Computed values

Task: estimate the r²SCAN+rVV10 result for the reaction Si4H10(g) → Si2H5* + Si2H5* (dissociative adsorption) at two bonded surface atoms (bare Si and bare Si) on H-terminated Si(110) except at the reaction site (1.25 nm² supercell) (remark: crowded by its periodic images).
Answer: Si-Si distance at the transition state (a bond that the reaction forms, shorter of two) 2.53 Å, Si-Si distance at the transition state (a bond that the reaction forms, longer of two) 2.55 Å, Si-Si distance at the transition state (a bond that the reaction breaks) 2.54 Å and lower bound on the transition state's imaginary frequency 227 cm-1